rev-vdW-DF2//r2SCAN+rVV10 run on F-terminated α-Al₂O₃(0001) (15.3 F/nm²), ligand transfer F* + SiH2Cl2 → Cl* + SiH2FCl, which hands Cl to a top Al atom (originally bonded to 3 O and 3 F), 1.37 nm² slab cell (remark: not checked against measurements) finished: adsorption energy before reaction (negative if bound) = -0.24 eV, net reaction energy including product desorption, relative to the separated reactants, for the lowest-energy surface form found = 0.68 eV